Simulation summary

| crystal | case | theory | remark | energy of mixing from InI and TlI as such sheets [meV/atom] |
|---|---|---|---|---|
| TlInI$_{2}$ | 2D sheet | DFT-HSE06 | doubtful: it includes the strain energy of another functional's geometry | 1.135 |